[DFT (LDA)] Mn3Fe5 [R-3m] (remark: not the ground state; doubtful): density of states within about 0.4 eV of the Fermi energy = 1.587 states/eV per atom
[DFT (r2SCAN)] La4GeAs2 [I-42d], Pb substituting for Ge, 1 in 4: density of states within about 0.4 eV of the Fermi energy = 0.769 states/eV per atom
[DFT (r2SCAN)] RuB [P-6m2], Ir substituting for Ru, 1 in 18: density of states within about 0.4 eV of the Fermi energy = 0.281 states/eV per atom
[r2SCAN+SOC] monoclinic Nb₃B₄ [C2/m, no. 12], In atom occupying a Nb lattice site (7-fold site), 1 out of 15: density of states within about 0.4 eV of the Fermi energy = 0.262 states/eV per atom
[AM05] hexagonal Zr₂S [P6₃/mmc, no. 194], Mo atom occupying a Zr lattice site, 1 out of 16: density of states within about 0.4 eV of the Fermi energy = 0.705 states/eV per atom
[DFT (PBEsol)] monoclinic Mn₄CrO₈ [C2/m, no. 12], Zn atom occupying a Mn lattice site (site 2 of 3), 1 out of 8 (remark: not the ground state): density of states within about 0.4 eV of the Fermi energy = 0.389 states/eV per atom, spin polarization around the Fermi energy = -4.40 %, total magnetic moment per cell = 29.32 μ_B, largest single-site spin moment (m_max) = 3.702 μ_B
[DFT (r2SCAN)] hexagonal Zr₆MnSi₂ [P6̄2m, no. 189]: density of states within about 0.4 eV of the Fermi energy = 1.022 states/eV per atom
[BEEF-vdW] Mn2IrGa [P4/mmm] (remark: not the ground state; doubtful: the average over energy may be far from the value at the Fermi level itself, and can even change the other way): density of states within about 0.4 eV of the Fermi energy = 0.843 states/eV per atom, spin polarization around the Fermi energy = 2.30 %
[SOGGA11] cubic Cr₃Co [Pm3̄n, no. 223], neutral vacancy on the Co sublattice, supercell size: 32 atoms: density of states within about 0.4 eV of the Fermi energy = 1.452 states/eV per atom, spin polarization around the Fermi energy = 0.49 %, total magnetic moment per cell = 6.111 μ_B, largest single-site spin moment (m_max) = 0.448 μ_B
[HISS] Ta5WCN5 [Pm]: density of states within about 0.4 eV of the Fermi energy = 0.097 states/eV per atom
[DFT (PBEsol)] orthorhombic VNbO₄ [Pmma, no. 51] (remark: doubtful: the moment doesn't fit the electron count, so bands are partly filled on this k-mesh): density of states within about 0.4 eV of the Fermi energy = 0.336 states/eV per atom, spin polarization around the Fermi energy = 65.59 %, largest single-site spin moment (m_max) = 1.244 μ_B
[rVV10] hexagonal Ca₂Mg₆Y [P6/mmm, no. 191], neutral Ca-on-Mg antisite defect, supercell size: 27 atoms: density of states within about 0.4 eV of the Fermi energy = 0.873 states/eV per atom